AuBa2Sb [Fm-3m]
functional: r2SCAN
net spin moment: 0.00 Bohr magnetons per atom

RuCaP [P4/nmm]
functional: r2SCAN
shear modulus of elasticity: 39 GPa
elastic modulus: 89 GPa

LiFeAsO4F [P-1]
functional: r2SCAN+U
atomic volume: 11.6 Å³/atom

Fe2CdSrO6 [P21]
functional: r2SCAN
net spin moment: 0.00 Bohr magnetons per atom

Ag2RuO6As [P-1]
functional: r2SCAN
enthalpy of formation: -0.86 eV per atom

IrAgRb2Cl6 [Fm-3m], gap: HSE06, wavelength: 589, thickness: 500
functional: HSE06, changed by as much as spin-orbit coupling changes PBE's
bandgap calculated with spin–orbit coupling (SOC): 2.10 eV

lithium beryllium phosphate [Cc]
functional: HSE06
net spin moment: 0.00 Bohr magnetons per atom

LaAg2KTe4 [Cc]
functional: r2SCAN+rVV10
atomic volume: 29.5 Å³/atom

Zr2Sc7Cl11 [Amm2]
functional: r2SCAN
atomic volume: 27.2 Å³/atom

half-Heusler NbRuSb [F-43m]
functional: optB86b-vdW
enthalpy of formation: -0.37 eV per atom

LaTlF6 [P1]
functional: r2SCAN
calculated E_g (direct): 3.12 eV

CuSrGe [P63/mmc]
functional: r2SCAN
atomic volume: 23.4 Å³/atom